| compound | case | functional | remark | result |
|---|---|---|---|---|
| *CH2C(CH2)CHO + *O → *CH2C(CH2)CO + *OH on Ru(10-11) | - | harmonic transition-state theory on RPBE//rev-vdW-DF2 | - | 200 °C forward rate constant per site at unit coverages, log10(k/s⁻¹) -0.2; 300 °C forward rate constant per site at unit coverages, log10(k/s⁻¹) 2.2; 400 °C forward rate constant per site at unit coverages, log10(k/s⁻¹) 3.9; log10 of the reverse rate constant in s⁻¹ at 300 °C, per site at unit coverages 5.9 |
| Mo(OH)Cl4* → MoCl4* + OH* on the Si-terminated (10-11) surface of hexagonal MoSi2 | - | harmonic transition-state theory on optB88-vdW//rev-vdW-DF2 | the same calculation in rev-vdW-DF2 missed its lab check on barriers; the surface itself rearranges | lg(k_fwd/s⁻¹) at 200 °C 6.2; lg(k_fwd/s⁻¹) at 300 °C 7.6; lg(k_fwd/s⁻¹) at 400 °C 8.5; log10 of the reverse rate constant in s⁻¹ at 300 °C, per site at unit coverages 5.9 |
| the reaction Co(CH2CHCH)(CO)3* → Co(CO)3* + CH2CHCH* on Al/Co-terminated CoAl(110) | - | harmonic transition-state theory on r2SCAN+rVV10//rev-vdW-DF2 | the same calculation in rev-vdW-DF2 missed its lab check on barriers; the energy of spin polarization is rev-vdW-DF2's; the program warned about an electronic state; the slab's lower magnetic state isn't used | lg(k_fwd/s⁻¹) at 200 °C 12.2; lg(k_fwd/s⁻¹) at 300 °C 12.3; lg(k_fwd/s⁻¹) at 400 °C 12.3; log10 of the reverse rate constant in s⁻¹ at 300 °C, per site at unit coverages 11.9 |
| Al(CH3)3Cl_ads + WOCl3_ads → Al(CH3)2Cl_ads + WO(CH3)Cl3_ads over W(110) | - | harmonic transition-state theory on optB88-vdW//rev-vdW-DF2 | the same calculation in rev-vdW-DF2 missed its lab check on barriers; a bond is so stretched that an adsorbate may be little more than its pieces; the barrier may be far too high, as the path may not begin at the reactant's lowest pose; only an estimate, as no saddle converged; further bonds break past the saddle | 200 °C forward rate constant per site at unit coverages, log10(k/s⁻¹) -17.5; 300 °C forward rate constant per site at unit coverages, log10(k/s⁻¹) -11.9; 400 °C forward rate constant per site at unit coverages, log10(k/s⁻¹) -8.0 |
| the reaction NH3* → NH2* + H* on Ir(111) precovered with 1.2 (MeCp) per nm² | 1.61 nm² cell | harmonic transition-state theory on rev-vdW-DF2 | this method missed its lab check on clean surfaces' barriers | lg(k_fwd/s⁻¹) at 200 °C 1.4; lg(k_fwd/s⁻¹) at 300 °C 3.4; lg(k_fwd/s⁻¹) at 400 °C 4.8; log10 of the reverse rate constant in s⁻¹ at 300 °C, per site at unit coverages 6.4 |
| reaction Al(CH3CH(CH2)CH3)2* → Al(CH3CH(CH2)CH3)* + CH3CH(CH2)CH3* on Al-terminated γ-TiAl(110) | - | harmonic transition-state theory on RPBE//rev-vdW-DF2 | no saddle, as the path falls straight to the products | lg(k_fwd/s⁻¹) at 200 °C 13.0; lg(k_fwd/s⁻¹) at 300 °C 13.0; lg(k_fwd/s⁻¹) at 400 °C 12.9; log10 of the reverse rate constant in s⁻¹ at 300 °C, per site at unit coverages 9.0 |
| reaction Zn(C2H5)(acac)* → Zn(acac)* + C2H5* on Rh(111) | acac: acetylacetonate | harmonic transition-state theory on r2SCAN+rVV10//rev-vdW-DF2 | the same calculation in rev-vdW-DF2 missed its lab check on barriers; the slab's lower magnetic state isn't used | lg(k_fwd/s⁻¹) at 200 °C 12.4; lg(k_fwd/s⁻¹) at 300 °C 12.4; lg(k_fwd/s⁻¹) at 400 °C 12.5; log10 of the reverse rate constant in s⁻¹ at 300 °C, per site at unit coverages 11.3; log10 of the reactive uptake coefficient per gas-surface collision at T = 300 °C 0.0 |
| the reaction Al(N(CH3)2)2(Cp)* → Al(N(CH3)2)(Cp)* + N(CH3)2* on Al/Ir-terminated IrAl(110) | - | harmonic transition-state theory on RPBE//rev-vdW-DF2 | - | lg(k_fwd/s⁻¹) at 200 °C 2.0; lg(k_fwd/s⁻¹) at 300 °C 4.0; lg(k_fwd/s⁻¹) at 400 °C 5.4; log10 of the reverse rate constant in s⁻¹ at 300 °C, per site at unit coverages 2.5; log10 of the reactive uptake coefficient per gas-surface collision at T = 300 °C -6.6 |